Computed values

crystal  space group  functional  result
AgF4Pd  C2/m  r2SCAN  hole mass (along b) 2.1 m_e; hole mass (at 11° from c) 2.7 m_e; hole mass (at 11° from the normal to the bc plane) 3.3 m_e
C12H15NO4S  P-1  r2SCAN+rVV10  hole mass (at 12° from [1−11]) 3.6 m_e; hole mass (at 15° from [011]) 9.7 m_e; hole mass (at 7° from [110]) 15 m_e